First-principles data

Q: What does PET-OMat-S (machine-learned potential) give for GeC in R-3m ((10-10) biaxial strain, ε = +1.5%)?
A: The energy relative to the unstrained cell is 6.540 meV/atom and the mean in-plane stress, positive in tension is 5.348 GPa.

Q: What does r²SCAN+D3(BJ)-ATM give for Y2SiMoO8 in I-4 ((001) biaxial strain, ε = +1.2%)?
A: The energy relative to the unstrained cell is 3.454 meV/atom and the mean in-plane stress, positive in tension is 3.924 GPa.

Task: estimate the SG4 result for ilmenite-type TiZnO3 in R-3 (+2.4% biaxial strain in (0001), no Poisson relaxation).
Answer: energy relative to the unstrained cell 17.00 meV/atom and mean in-plane stress, positive in tension 10.85 GPa

Task: estimate the GGA-PBEsol result for Sc6WO12 (scandium tungsten oxide) in R-3 (strained +3.6% in shear between [1-100] and [0001]).
Answer: energy relative to the unstrained cell 4.319 meV/atom and shear stress 3.441 GPa

Q: What does r²SCAN give for BiLiOSe in P4/nmm (-2.25% biaxial strain in (001), no Poisson relaxation)?
A: The energy relative to the unstrained cell is 11.40 meV/atom and the mean in-plane stress, positive in tension is -4.813 GPa.

Q: What does optB88-vdW give for Cs2SeI4 in I4/mmm ((001) biaxial strain, ε = -1.2%)?
A: The energy relative to the unstrained cell is 0.899 meV/atom and the mean in-plane stress, positive in tension is -0.223 GPa.

Q: What does r²SCAN give for Si in Ia-3 (+1.5% biaxial strain in (110), no Poisson relaxation)?
A: The energy relative to the unstrained cell is 5.812 meV/atom and the mean in-plane stress, positive in tension is 3.311 GPa.

Q: What does LDA give for AlIn2P2As in I-4m2 ((001) biaxial strain, ε = +0.8%)?
A: The energy relative to the unstrained cell is 0.937 meV/atom and the mean in-plane stress, positive in tension is 0.765 GPa.

Q: What does GGA-PBEsol give for hexagonal La2O3 (-1% uniaxial deformation along [1-100])?
A: The energy relative to the unstrained cell is 0.485 meV/atom and the uniaxial stress, positive in tension is -0.978 GPa.

Task: estimate the PET-MAD-S 1.6+D3(BJ) (machine-learned potential) result for SrHfO3 (strontium hafnium oxide) in Cmcm ((001) biaxial strain, ε = +1%).
Answer: energy relative to the unstrained cell 2.619 meV/atom and mean in-plane stress, positive in tension 3.105 GPa

Task: estimate the PET-OMat-S (machine-learned potential) result for anti-NiAs-type NbN ((11-20) biaxial strain, ε = +0.5%).
Answer: energy relative to the unstrained cell 1.005 meV/atom and mean in-plane stress, positive in tension 3.003 GPa

Task: estimate the r²SCAN result for RbMgTlF4 (rubidium magnesium thallium fluoride) in I4mm ((001) biaxial strain, ε = +1.2%).
Answer: energy relative to the unstrained cell 1.444 meV/atom and mean in-plane stress, positive in tension 1.159 GPa

Q: What does MS0 give for ordered Sn0.125Si0.875 in R3m ((0001) biaxial strain, ε = -1%)?
A: The energy relative to the unstrained cell is 3.094 meV/atom and the mean in-plane stress, positive in tension is -2.240 GPa.

Q: What does rigid-ion Morse (force field) give for LiNbO3-type ZnSnO3 in R3c (+4.5% uniaxial strain along [1-100], other dimensions held)?
A: The energy relative to the unstrained cell is 19.76 meV/atom and the uniaxial stress, positive in tension is 12.15 GPa.

Task: estimate the r²SCAN result for CdPb3S2Se2 in R3m (-4.5% axial strain along [11-20] at fixed cross-section).
Answer: energy relative to the unstrained cell 16.32 meV/atom and uniaxial stress, positive in tension -4.685 GPa

Q: What does GGA-PBEsol give for YInGa2N4 (yttrium indium gallium nitride) in I-4 ((001) biaxial strain, ε = -1.2%)?
A: The energy relative to the unstrained cell is 1.544 meV/atom and the mean in-plane stress, positive in tension is -1.529 GPa.